Simulation summary

Within r2SCAN+rVV10, the 8-formula-unit BaZrO3 perovskite supercell with 1 Al substituted for Zr and 1 F for O (lowest-energy configuration found, zero stress, space group P4, pseudocubic axes with a ≤ b ≤ c) (remark: this method missed its lab check; its symmetry isn't settled) is found to have a soft-mode frequency (E ∥ a) of 119 cm^-1, a soft-mode frequency (E ∥ b) of 119 cm^-1, a soft-mode frequency (E ∥ c) of 118 cm^-1, a Δε_soft/ε_ion along a of 0.18, a Δε_soft/ε_ion along b of 0.18 and a relative weight of the soft mode in the phonon part of the permittivity (E ∥ c) of 0.46.
a periodically repeated stack of (100)-oriented TiO2 and ZrO2 layers on a common anatase lattice (3/1 superlattice, fully relaxed, space group P21/m, axes of the ideal anatase cell) was studied in LDA (remark: the same calculation in r2SCAN+rVV10 missed its lab check), where its soft-mode frequency (E ∥ a) equals 119 cm^-1, its soft-mode frequency (E ∥ b) equals 49 cm^-1, its soft-mode frequency (E ∥ c) equals 293 cm^-1, its Δε_soft/ε_ion along a equals 0.63, its Δε_soft/ε_ion along b equals 0.10 and its relative weight of the soft mode in the phonon part of the permittivity (E ∥ c) equals 0.49.
a TiO2/HfO2 superlattice (rutile phase, (101) stacking) (alternating blocks of 3 and 1 cation layers, unstressed cell, P21/c, crystallographic axes of ideal rutile) was studied in r2SCAN+rVV10 (remark: this method missed its lab check; the rutile cell can't hold a distortion that may lower it; functionals disagree on whether it's polar; undoped rutile TiO2 comes out much too soft), where its soft-mode frequency (E ∥ a) equals 57 cm^-1, its soft-mode frequency (E ∥ b) equals 48 cm^-1, its soft-mode frequency (E ∥ c) equals 57 cm^-1, its Δε_soft/ε_ion along a equals 0.36, its Δε_soft/ε_ion along b equals 0.73 and its relative weight of the soft mode in the phonon part of the permittivity (E ∥ c) equals 0.45.
Within r2SCAN+rVV10, a rock-salt SrO supercell with 1 of its 16 Sr atoms replaced by Mg (fully relaxed, R3m, pseudocubic setting, a ≤ b ≤ c) (remark: this method missed its lab check) is found to have a soft-mode frequency (E ∥ a) of 215 cm^-1, a soft-mode frequency (E ∥ b) of 215 cm^-1, a soft-mode frequency (E ∥ c) of 215 cm^-1, a Δε_soft/ε_ion along a of 0.16, a Δε_soft/ε_ion along b of 0.16 and a relative weight of the soft mode in the phonon part of the permittivity (E ∥ c) of 0.16.
a perovskite CaTiO3 supercell of 8 formula units with 1 Ca replaced by La and another 1 by Li (lowest in energy of the configurations tested, no applied stress, space group Pm, referred to pseudocubic axes a ≤ b ≤ c) was studied in r2SCAN+rVV10 (remark: this method missed its lab check; the perovskite cell's tilts and polarity may come from its cation order; the cell is polar, so this may be a frozen ferroelectric's response), where its soft-mode frequency (E ∥ a) equals 101 cm^-1, its soft-mode frequency (E ∥ b) equals 104 cm^-1, its soft-mode frequency (E ∥ c) equals 213 cm^-1, its Δε_soft/ε_ion along a equals 0.27, its Δε_soft/ε_ion along b equals 0.18 and its relative weight of the soft mode in the phonon part of the permittivity (E ∥ c) equals 0.21.
perovskite SrZrO3 with 1 Sc substituting for Zr and 1 H interstitial per 8 formula units (lowest-energy configuration found, zero stress, space group P1, pseudocubic axes with a ≤ b ≤ c) was studied in LDA (remark: the same calculation in r2SCAN+rVV10 missed its lab check; the cell is polar, so this may be a frozen ferroelectric's response), where its soft-mode frequency (E ∥ a) equals 220 cm^-1, its soft-mode frequency (E ∥ b) equals 201 cm^-1, its soft-mode frequency (E ∥ c) equals 225 cm^-1, its Δε_soft/ε_ion along a equals 0.12, its Δε_soft/ε_ion along b equals 0.12 and its relative weight of the soft mode in the phonon part of the permittivity (E ∥ c) equals 0.10.
Within PBEsol, the 8-formula-unit KTaO3 perovskite supercell with 2 Na substituted for K (single SQS cell, stress σ = 0, SG P4/mmm, pseudocubic setting with a ≤ b ≤ c) (remark: the same calculation in r2SCAN+rVV10 missed its lab check; the soft mode is very sensitive to the pseudopotentials) is found to have a soft-mode frequency (E ∥ a) of 63 cm^-1, a soft-mode frequency (E ∥ b) of 63 cm^-1, a soft-mode frequency (E ∥ c) of 54 cm^-1, a Δε_soft/ε_ion along a of 0.92, a Δε_soft/ε_ion along b of 0.92 and a relative weight of the soft mode in the phonon part of the permittivity (E ∥ c) of 0.90.
Within PBEsol, the perovskite polymorph of RbNbO3 (stress-free, space group Amm2, pseudocubic axes a ≤ b ≤ c) (remark: the same calculation in r2SCAN+rVV10 missed its lab check; the perovskite cell is probably only metastable; the soft mode is very sensitive to the pseudopotentials; the cell is polar, so this may be a frozen ferroelectric's response; one mode may be slightly unstable) is found to have a soft-mode frequency (E ∥ a) of 41 cm^-1, a soft-mode frequency (E ∥ b) of 302 cm^-1, a soft-mode frequency (E ∥ c) of 302 cm^-1, a Δε_soft/ε_ion along a of 0.99, a Δε_soft/ε_ion along b of 0.40 and a relative weight of the soft mode in the phonon part of the permittivity (E ∥ c) of 0.40.
Within PBEsol, rock-salt MgO with 2 Ti for Mg and 4 Li for Mg in 16 formula units (lowest arrangement found, stress-free, space group C2/m, pseudocubic axes a ≤ b ≤ c) (remark: the same calculation in r2SCAN+rVV10 missed its lab check) is found to have a soft-mode frequency (E ∥ a) of 245 cm^-1, a soft-mode frequency (E ∥ b) of 245 cm^-1, a soft-mode frequency (E ∥ c) of 189 cm^-1, a Δε_soft/ε_ion along a of 0.14, a Δε_soft/ε_ion along b of 0.14 and a relative weight of the soft mode in the phonon part of the permittivity (E ∥ c) of 0.21.
a (001)-stacked superlattice of perovskite-structured BaTiO3 and BaZrO3 (3+1 cation planes per period, relaxed, Pmc21 (#26), axes of the pseudocubic cell with a ≤ b) was studied in r2SCAN+rVV10 (remark: this method missed its lab check; the cell is polar, so this may be a frozen ferroelectric's response), where its soft-mode frequency (E ∥ a) equals 163 cm^-1, its soft-mode frequency (E ∥ b) equals 163 cm^-1, its soft-mode frequency (E ∥ c) equals 149 cm^-1, its Δε_soft/ε_ion along a equals 0.14, its Δε_soft/ε_ion along b equals 0.14 and its relative weight of the soft mode in the phonon part of the permittivity (E ∥ c) equals 0.71.
perovskite CaTiO3 with 1 Zn substituting for Ti and 1 O vacancy per 8 formula units (lowest-energy configuration found, zero stress, space group P1, pseudocubic axes with a ≤ b ≤ c) was studied in r2SCAN+rVV10 (remark: this method missed its lab check; the cell is polar, so this may be a frozen ferroelectric's response), where its soft-mode frequency (E ∥ a) equals 99 cm^-1, its soft-mode frequency (E ∥ b) equals 55 cm^-1, its soft-mode frequency (E ∥ c) equals 93 cm^-1, its Δε_soft/ε_ion along a equals 0.25, its Δε_soft/ε_ion along b equals 0.27 and its relative weight of the soft mode in the phonon part of the permittivity (E ∥ c) equals 0.27.
Within r2SCAN+rVV10, Sb/Li co-substituted anatase TiO2 with 3 Sb and 1 Li on the Ti sublattice per 16 f.u. (space group C2, fully optimized lattice, most stable atomic arrangement found, axes referred to ideal anatase with a ≤ b) (remark: this method missed its lab check) is found to have a soft-mode frequency (E ∥ a) of 272 cm^-1, a soft-mode frequency (E ∥ b) of 272 cm^-1, a soft-mode frequency (E ∥ c) of 333 cm^-1, a Δε_soft/ε_ion along a of 0.14, a Δε_soft/ε_ion along b of 0.14 and a relative weight of the soft mode in the phonon part of the permittivity (E ∥ c) of 0.19.
Within LDA, perovskite CaTiO3 with 2 Nd for Ca and 1 Ca vacancy in 8 formula units (lowest arrangement found, stress-free, space group Pmm2, pseudocubic axes a ≤ b ≤ c) (remark: the same calculation in r2SCAN+rVV10 missed its lab check; the perovskite cell's tilts and polarity may come from its cation order; the cell is polar, so this may be a frozen ferroelectric's response) is found to have a soft-mode frequency (E ∥ a) of 43 cm^-1, a soft-mode frequency (E ∥ b) of 119 cm^-1, a soft-mode frequency (E ∥ c) of 89 cm^-1, a Δε_soft/ε_ion along a of 0.44, a Δε_soft/ε_ion along b of 0.19 and a relative weight of the soft mode in the phonon part of the permittivity (E ∥ c) of 0.37.
anatase TiO2 with 1 Gd for Ti and 1 interstitial H in 16 formula units (lowest arrangement found, stress-free, space group Pm, the ideal anatase cell's axes a ≤ b) was studied in PBEsol (remark: the same calculation in r2SCAN+rVV10 missed its lab check; functionals disagree on whether it's polar), where its soft-mode frequency (E ∥ a) equals 41 cm^-1, its soft-mode frequency (E ∥ b) equals 243 cm^-1, its soft-mode frequency (E ∥ c) equals 267 cm^-1, its Δε_soft/ε_ion along a equals 0.12, its Δε_soft/ε_ion along b equals 0.21 and its relative weight of the soft mode in the phonon part of the permittivity (E ∥ c) equals 0.17.
rock-salt MgO with 2 Ga for Mg and 1 Mg vacancy in 16 formula units (lowest arrangement found, stress-free, space group I4/mmm, pseudocubic axes a ≤ b ≤ c) was studied in LDA (remark: the same calculation in r2SCAN+rVV10 missed its lab check), where its soft-mode frequency (E ∥ a) equals 366 cm^-1, its soft-mode frequency (E ∥ b) equals 366 cm^-1, its soft-mode frequency (E ∥ c) equals 163 cm^-1, its Δε_soft/ε_ion along a equals 0.14, its Δε_soft/ε_ion along b equals 0.14 and its relative weight of the soft mode in the phonon part of the permittivity (E ∥ c) equals 0.33.
8-formula-unit perovskite SrHfO3 supercell with 1 La_Sr and 1 K_Sr (lowest in energy of the configurations tested, no applied stress, space group Pm, referred to pseudocubic axes a ≤ b ≤ c) was studied in r2SCAN+rVV10 (remark: this method missed its lab check), where its soft-mode frequency (E ∥ a) equals 205 cm^-1, its soft-mode frequency (E ∥ b) equals 217 cm^-1, its soft-mode frequency (E ∥ c) equals 217 cm^-1, its Δε_soft/ε_ion along a equals 0.28, its Δε_soft/ε_ion along b equals 0.09 and its relative weight of the soft mode in the phonon part of the permittivity (E ∥ c) equals 0.18.
perovskite GdScO3 ((111) film at -2% biaxial strain, space group P21/c, pseudocubic axes a ≤ b ≤ c) was studied in r2SCAN+rVV10 (remark: this method missed its lab check; r2SCAN+rVV10 missed a lab check of how strain shifts anatase's soft mode), where its soft-mode frequency (E ∥ a) equals 130 cm^-1, its soft-mode frequency (E ∥ b) equals 175 cm^-1, its soft-mode frequency (E ∥ c) equals 175 cm^-1, its Δε_soft/ε_ion along a equals 0.60, its Δε_soft/ε_ion along b equals 0.25 and its relative weight of the soft mode in the phonon part of the permittivity (E ∥ c) equals 0.25.
Within LDA, Ruddlesden-Popper Ba5Ti4O13 (stress-free, space group Fmm2, the ideal Ruddlesden-Popper cell's axes a ≤ b) (remark: the same calculation in r2SCAN+rVV10 missed its lab check; the cell is polar, so this may be a frozen ferroelectric's response) is found to have a soft-mode frequency (E ∥ a) of 131 cm^-1, a soft-mode frequency (E ∥ b) of 131 cm^-1, a soft-mode frequency (E ∥ c) of 105 cm^-1, a Δε_soft/ε_ion along a of 0.56, a Δε_soft/ε_ion along b of 0.56 and a relative weight of the soft mode in the phonon part of the permittivity (E ∥ c) of 0.14.
Within r2SCAN+rVV10, rutile TiO2 with 1 In for Ti and 1 interstitial Li in 16 formula units (lowest arrangement found, stress-free, space group P1, the ideal rutile cell's axes a ≤ b) (remark: this method missed its lab check; the rutile cell can't hold a distortion that may lower it; undoped rutile TiO2 comes out much too soft) is found to have a soft-mode frequency (E ∥ a) of 60 cm^-1, a soft-mode frequency (E ∥ b) of 60 cm^-1, a soft-mode frequency (E ∥ c) of 180 cm^-1, a Δε_soft/ε_ion along a of 0.21, a Δε_soft/ε_ion along b of 0.25 and a relative weight of the soft mode in the phonon part of the permittivity (E ∥ c) of 0.21.
perovskite CaTiO3 with 1 Ce for Ti in 8 formula units (stress-free, space group P1, pseudocubic axes a ≤ b ≤ c) was studied in PBEsol (remark: the same calculation in r2SCAN+rVV10 missed its lab check; the cell is polar, so this may be a frozen ferroelectric's response), where its soft-mode frequency (E ∥ a) equals 106 cm^-1, its soft-mode frequency (E ∥ b) equals 106 cm^-1, its soft-mode frequency (E ∥ c) equals 116 cm^-1, its Δε_soft/ε_ion along a equals 0.17, its Δε_soft/ε_ion along b equals 0.17 and its relative weight of the soft mode in the phonon part of the permittivity (E ∥ c) equals 0.12.
perovskite BaTiO3 with 1 Sc substituting for Ti and 1 H interstitial per 8 formula units (lowest-energy configuration found, zero stress, space group P1, pseudocubic axes with a ≤ b ≤ c) was studied in r2SCAN+rVV10 (remark: this method missed its lab check; the cell is polar, so this may be a frozen ferroelectric's response), where its soft-mode frequency (E ∥ a) equals 134 cm^-1, its soft-mode frequency (E ∥ b) equals 158 cm^-1, its soft-mode frequency (E ∥ c) equals 169 cm^-1, its Δε_soft/ε_ion along a equals 0.28, its Δε_soft/ε_ion along b equals 0.12 and its relative weight of the soft mode in the phonon part of the permittivity (E ∥ c) equals 0.12.
perovskite SrZrO3 with 2 Sn for Zr in 8 formula units (one quasi-random cell, stress-free, space group P21/m, pseudocubic axes a ≤ b ≤ c) was studied in PBEsol (remark: the same calculation in r2SCAN+rVV10 missed its lab check), where its soft-mode frequency (E ∥ a) equals 115 cm^-1, its soft-mode frequency (E ∥ b) equals 142 cm^-1, its soft-mode frequency (E ∥ c) equals 142 cm^-1, its Δε_soft/ε_ion along a equals 0.23, its Δε_soft/ε_ion along b equals 0.11 and its relative weight of the soft mode in the phonon part of the permittivity (E ∥ c) equals 0.14.